With r2SCAN+rVV10, we obtain for the reaction Ru(dmbd)(CO)3 → Ru(dmbd)(CO)2* + CO (Ru(dmbd)(CO)3 = tricarbonyl(2,3-dimethylbutadiene)ruthenium) on a-HfO2 with 6.7 F/nm² (1.19 nm² surface unit cell) (remark: one patch of a glass that a learned potential made; the slab has a lower form) a q_Bader of the reacting F atom at the transition state of -0.79 e, a q_Bader of the reacting Ru atom at the transition state of 0.77 e and a q_Bader of the reacting C atom at the transition state of 1.04 e.